Simulation summary

Within r2SCAN meta-GGA, Au8Sn in No. 71 is found to have a states at the Fermi level per eV per atom of its element (Au 5d) of 0.098, a states at the Fermi level per eV per atom of its element (Sn 5s) of 0.14 and a states at the Fermi level per eV per atom of its element (Sn 5p) of 0.54.

Au5In in No. 155 was studied in r2SCAN meta-GGA, where its states at the Fermi level per eV per atom of its element (Au 5d) equals 0.082, its states at the Fermi level per eV per atom of its element (In 5s) equals 0.15 and its states at the Fermi level per eV per atom of its element (In 5p) equals 0.36.

Within r²SCAN+rVV10, NaAg4Br6 in No. 38 is found to have a states at the Fermi level per eV per atom of its element (Ag 4d) of 0.43 and a states at the Fermi level per eV per atom of its element (Br 4p) of 0.49.

ordered RbHg1.5Zn0.5F6 in No. 166 was studied in r2SCAN meta-GGA, where its states at the Fermi level per eV per atom of its element (Hg 5d) equals 0.46, its states at the Fermi level per eV per atom of its element (Zn 3d) equals 0.23 and its states at the Fermi level per eV per atom of its element (F 2p) equals 0.25.

La7Zn in Fm-3m was studied in r2SCAN meta-GGA, where its states at the Fermi level per eV per atom of its element (La 5d) equals 0.96, its states at the Fermi level per eV per atom of its element (La 4f) equals 0.12 and its states at the Fermi level per eV per atom of its element (Zn 3d) equals 0.010.

Within r2SCAN meta-GGA, VNiGe in No. 11 is found to have a states at the Fermi level per eV per atom of its element (V 3d) of 1.09, a states at the Fermi level per eV per atom of its element (Ni 3d) of 0.47, a states at the Fermi level per eV per atom of its element (Ge 4s) of 0.015 and a states at the Fermi level per eV per atom of its element (Ge 4p) of 0.14.

Within r2SCAN meta-GGA, Ba2MgGa3Sn4 in No. 115 is found to have a states at the Fermi level per eV per atom of its element (Ba 5d) of 0.21, a states at the Fermi level per eV per atom of its element (Ga 4s) of 0.11, a states at the Fermi level per eV per atom of its element (Ga 4p) of 0.18, a states at the Fermi level per eV per atom of its element (Sn 5s) of 0.053 and a states at the Fermi level per eV per atom of its element (Sn 5p) of 0.28.

Within r2SCAN meta-GGA, TiTa2Sn in No. 123 is found to have a states at the Fermi level per eV per atom of its element (Ti 3d) of 1.18, a states at the Fermi level per eV per atom of its element (Ta 5d) of 0.66, a states at the Fermi level per eV per atom of its element (Sn 5s) of 0.004 and a states at the Fermi level per eV per atom of its element (Sn 5p) of 0.14.

LaTi4Se8 in No. 166 was studied in r2SCAN meta-GGA, where its states at the Fermi level per eV per atom of its element (La 5d) equals 0.14, its states at the Fermi level per eV per atom of its element (La 4f) equals 0.065, its states at the Fermi level per eV per atom of its element (Ti 3d) equals 1.45 and its states at the Fermi level per eV per atom of its element (Se 4p) equals 0.089.

Within r2SCAN meta-GGA, NbVMo in No. 74 is found to have a states at the Fermi level per eV per atom of its element (Nb 4d) of 0.35, a states at the Fermi level per eV per atom of its element (V 3d) of 0.59 and a states at the Fermi level per eV per atom of its element (Mo 4d) of 0.30.

Ti3FeN in Cmcm was studied in r2SCAN meta-GGA, where its states at the Fermi level per eV per atom of its element (Ti 3d) equals 0.51, its states at the Fermi level per eV per atom of its element (Fe 3d) equals 0.44 and its states at the Fermi level per eV per atom of its element (N 2p) equals 0.032.

Within r²SCAN+rVV10, Ca2Zn2I in P63/mmc is found to have a states at the Fermi level per eV per atom of its element (Ca 3d) of 0.48, a states at the Fermi level per eV per atom of its element (Zn 3d) of 0.006 and a states at the Fermi level per eV per atom of its element (I 5p) of 0.016.

Within r2SCAN meta-GGA, Zr6Co2Ir in No. 71 is found to have a states at the Fermi level per eV per atom of its element (Zr 4d) of 0.90, a states at the Fermi level per eV per atom of its element (Co 3d) of 0.46 and a states at the Fermi level per eV per atom of its element (Ir 5d) of 0.23.

Within r2SCAN meta-GGA, Cu2Ag7 in No. 139 is found to have a states at the Fermi level per eV per atom of its element (Cu 3d) of 0.083 and a states at the Fermi level per eV per atom of its element (Ag 4d) of 0.040.

Within r2SCAN meta-GGA, Ru6CuP4 in No. 187 is found to have a states at the Fermi level per eV per atom of its element (Ru 4d) of 0.55, a states at the Fermi level per eV per atom of its element (Cu 3d) of 0.10 and a states at the Fermi level per eV per atom of its element (P 3p) of 0.077.

TiRhPt4 in C2/m was studied in r2SCAN meta-GGA, where its states at the Fermi level per eV per atom of its element (Ti 3d) equals 0.44, its states at the Fermi level per eV per atom of its element (Rh 4d) equals 1.44 and its states at the Fermi level per eV per atom of its element (Pt 5d) equals 0.60.